Computed values

formula; symmetry; case; functional; result
tetragonal Sr2ZnReO6 (strontium zinc rhenium oxide); I4/m; -; DFT-r2SCAN; "interband ε2 (0.5 eV) 7.5; interband ε2 (0.75 eV) 0.94; interband ε2 (1 eV) 0.09; interband ε2 (1.25 eV) 0.00; interband ε2 (1.5 eV) 0.00; interband ε2 (2 eV) 0.00"
Y8CuAl2; C2/m; -; DFT-r2SCAN; "magnetisation 0.053 T; spin polarisation at Fermi level 4 %"
rhombohedral C3NNb6; R3; -; DFT-r2SCAN; "field gradient Vzz (N) 0.20 ×10²¹ V/m²; field gradient's asymmetry (N) 0.00; quadrupole coupling size (N) 0.100 MHz; highest NQR line (N) 0.075 MHz"
rhombohedral La3CeO6 (lanthanum cerium oxide); R-3; -; r2SCAN+U; theoretical least direct gap 0.83 eV
orthorhombic CaAlB14 (calcium aluminum boride); Imma; -; DFT-r2SCAN; "width of hyperbolic range 0.26 eV; mean interband ε2 from 800 to 2500 nm 7.5"
cubic Nd3Te4 (neodymium telluride); I-43d; -; r2SCAN+rVV10; formation energy -1.7 eV/atom
monoclinic FrSbSnTe3; P21/m; -; r2SCAN+rVV10; "electrons per atom (filled shells, Te 5s) 1.8; band centre from the valence band top (filled shells, Te 5s) -10.93 eV; electrons per atom (filled shells, Te 5p) 4.5; band centre from the valence band top (filled shells, Te 5p) -2.28 eV"
Ba3SrPtBi2; Immm; -; r2SCAN+rVV10; "electron mass (along a) 0.51 m_e; electron mass (along b) 0.51 m_e; electron mass (along c) 1.8 m_e"
triclinic C24H44Cu2O10; P-1; -; r2SCAN+rVV10; hole mass (along a) 39 m_e
Rh3Ir4; I4/mmm; 193Ir Mössbauer spectrum; DFT-r2SCAN; mean isomer shift against Ir metal 0.32 mm/s
cubic PdPtCuAl intermetallic; F-43m; -; DFT-r2SCAN; states at the Fermi level 0.37 per eV per atom
PdRhTeO6; P-31c; -; DFT-r2SCAN; "quadrupole coupling size (O) 9.05 MHz; highest NQR line (O) 2.63 MHz"